When CsSrMg2Sn2 (space group P4/nmm) is calculated with r2SCAN+rVV10, the E_form is -0.48 eV per atom. We ran r2SCAN on Co2NiAl3 (space group P-3m1) and found that its elastic shear modulus is 113 GPa and its elastic modulus is 280 GPa.